DFT results

Crystal, Space group, Functional, Result
Zr4N3, C2/m, r²SCAN, mean Bader basin volume (Zr) 14.8 Å³; mean Bader basin volume (N) 12.6 Å³
In4Ni4Sr3, No. 217, r²SCAN, mean Bader basin volume (Sr) 20.3 Å³; mean Bader basin volume (Ni) 17.1 Å³; mean Bader basin volume (In) 29.6 Å³
MoRhV, No. 129, r²SCAN, mean Bader basin volume (V) 9.8 Å³; mean Bader basin volume (Mo) 16.1 Å³; mean Bader basin volume (Rh) 17.2 Å³
Cs2F6LiMo, No. 225, r²SCAN+U, mean Bader basin volume (Cs) 29.3 Å³; mean Bader basin volume (Li) 3.8 Å³; mean Bader basin volume (Mo) 12.3 Å³; mean Bader basin volume (F) 14.5 Å³
Sn3O4, P42/mbc, r²SCAN, mean Bader basin volume (Sn) 19.8 Å³; mean Bader basin volume (O) 14.4 Å³
YAcUO6, P-31c, r²SCAN, mean Bader basin volume (Y) 12.8 Å³; mean Bader basin volume (Ac) 23.4 Å³; mean Bader basin volume (U) 14.4 Å³; mean Bader basin volume (O) 16.7 Å³
Ba3Bi3In, No. 176, r²SCAN+rVV10, mean Bader basin volume (Ba) 34.1 Å³; mean Bader basin volume (In) 36.6 Å³; mean Bader basin volume (Bi) 59.7 Å³
ScHf2AgN, P4/mmm, r²SCAN, mean Bader basin volume (Sc) 11.1 Å³; mean Bader basin volume (Hf) 16.1 Å³; mean Bader basin volume (Ag) 29.4 Å³; mean Bader basin volume (N) 12.5 Å³